* Cr1 Pt6 Zr1 in P4/mmm: r²SCAN stiffness matrix element C11 334 GPa, stiffness matrix element C12 186 GPa, stiffness matrix element C13 184 GPa, stiffness matrix element C33 336 GPa, stiffness matrix element C44 114 GPa, stiffness matrix element C66 124 GPa
* Ge1 La4 Rh3 in Pmm2: r²SCAN stiffness matrix element C44 35.3 GPa, stiffness matrix element C55 13.1 GPa, stiffness matrix element C66 16.6 GPa
* Al2 O5 Si1 in Pnnm: r²SCAN stiffness matrix element C44 97.5 GPa, stiffness matrix element C55 83.8 GPa, stiffness matrix element C66 118 GPa
* Cu2 Se3 Sn1 Te1 Zn1 in Cm: r2SCAN+rVV10 stiffness matrix element C46 -0.2 GPa
* Fe1 Ir1 Rh1 in P3m1: r²SCAN stiffness matrix element C11 438 GPa, stiffness matrix element C12 141 GPa, stiffness matrix element C13 162 GPa, stiffness matrix element C33 467 GPa, stiffness matrix element C44 84.7 GPa, stiffness matrix element C14 -39.7 GPa
* Mn3Ir5 in Cmmm: r²SCAN stiffness matrix element C44 200 GPa, stiffness matrix element C55 193 GPa, stiffness matrix element C66 196 GPa
* Cu1 Ge1 Rh1 in P4/nmm: r²SCAN stiffness matrix element C11 236 GPa, stiffness matrix element C12 184 GPa, stiffness matrix element C13 133 GPa, stiffness matrix element C33 306 GPa, stiffness matrix element C44 65.0 GPa, stiffness matrix element C66 99.5 GPa
* Dy2Ni3Si5 in Ibam: r²SCAN stiffness matrix element C44 100 GPa, stiffness matrix element C55 86.5 GPa, stiffness matrix element C66 108 GPa
* C₃₄H₃₀N₂NiO₁₂ in P-1: r2SCAN+rVV10 stiffness matrix element C45 -6.9 GPa, stiffness matrix element C46 1.6 GPa, stiffness matrix element C56 -2.8 GPa
* Ir2 La8 Pt3 in C2/m: r²SCAN stiffness matrix element C44 14.1 GPa, stiffness matrix element C55 16.3 GPa, stiffness matrix element C66 19.5 GPa, stiffness matrix element C15 1.4 GPa, stiffness matrix element C25 1.8 GPa, stiffness matrix element C35 1.6 GPa
* C₁₃H₁₈N₂OS in Cc: r2SCAN+rVV10 stiffness matrix element C44 5.7 GPa, stiffness matrix element C55 4.6 GPa, stiffness matrix element C66 2.7 GPa, stiffness matrix element C15 -1.3 GPa, stiffness matrix element C25 2.0 GPa, stiffness matrix element C35 3.6 GPa
* bixbyite In₂O₃ in Ia-3: r²SCAN stiffness matrix element C11 253 GPa, stiffness matrix element C12 127 GPa, stiffness matrix element C44 65.2 GPa
* HfNi2As in P63/mmc: r²SCAN stiffness matrix element C11 288 GPa, stiffness matrix element C12 172 GPa, stiffness matrix element C13 111 GPa, stiffness matrix element C33 275 GPa, stiffness matrix element C44 80.3 GPa
* ScZrCoSi2 in C2/m: r²SCAN stiffness matrix element C46 1.9 GPa
* double perovskite Sm₂NiMnO₆: r2SCAN+U stiffness matrix element C11 295 GPa, stiffness matrix element C12 151 GPa, stiffness matrix element C13 131 GPa, stiffness matrix element C22 246 GPa, stiffness matrix element C23 125 GPa, stiffness matrix element C33 324 GPa
* C₆H₅Cl₃Se in P-1: r2SCAN+rVV10 stiffness matrix element C11 25.7 GPa, stiffness matrix element C12 11.3 GPa, stiffness matrix element C13 3.8 GPa, stiffness matrix element C22 19.9 GPa, stiffness matrix element C23 9.3 GPa, stiffness matrix element C33 22.7 GPa